compound; symmetry; system; theory; r²SCAN adsorption energy E_ads of molecularly adsorbed NH3 [eV]
Tm5S7; No. 12; (001) facet; r2SCAN meta-GGA; -1.33
PbEu; No. 123; (110) facet; r2SCAN meta-GGA; -0.78
HgTb4S2; No. 63; (130) facet; r2SCAN meta-GGA; -1.03
CrB-type NbB; Cmcm; (010) surface; r2SCAN meta-GGA; -1.16
AlTa3; No. 223; (211) facet; r2SCAN meta-GGA; -1.45
La3LiTe4; No. 139; (100) facet; r2SCAN meta-GGA; -0.87
CoNi3Si4; Pm; (011) surface; r2SCAN meta-GGA; -1.02
InZn3La; No. 107; (110) facet; r2SCAN meta-GGA; -0.95
Al2CoFe4; No. 166; (11-20) facet; r2SCAN meta-GGA; -0.81
Sc20O19; I4/m; (120) surface; r2SCAN meta-GGA; -1.13
DyMn2Si2; I4/mmm; (001) surface; r2SCAN meta-GGA; -0.89
Tl7Er; No. 225; (111) facet; r2SCAN meta-GGA; -1.03
Ba4O3; No. 221; (100) facet; r2SCAN meta-GGA; -0.52
Nb2Ta2Ti; No. 139; (001) facet; r2SCAN meta-GGA; -0.93
AlBa2Ge2; No. 12; (001) facet; r2SCAN meta-GGA; -0.59
alpha-ThSi2-type LaGe2; No. 141; (112) facet; r2SCAN meta-GGA; -0.88
Pb3InZr5; No. 193; (10-10) facet; r2SCAN meta-GGA; -1.02
ordered LaTe0.75S0.25; No. 166; (01-18) facet; r2SCAN meta-GGA; -0.83
Sc5SbTe4; No. 87; (001) facet; r2SCAN meta-GGA; -1.04
Bi2La; No. 63; (021) facet; r2SCAN meta-GGA; -0.86
NbHf5N6; No. 12; (10-1) facet; r2SCAN meta-GGA; -1.11
TiP-type ZrAs; -; (10-10) facet; r2SCAN meta-GGA; -1.19
La4Sb3S; No. 13; (10-1) facet; r2SCAN meta-GGA; -0.86
SnGe; F-43m; (100) surface; r2SCAN meta-GGA; -0.98
Zn2Eu2As3; No. 12; (10-1) facet; r2SCAN meta-GGA; -0.83
cubic Ti2C; -; (100) facet; r2SCAN meta-GGA; -0.89
La4Sb2O; I4/mmm; (001) surface; r2SCAN meta-GGA; -0.85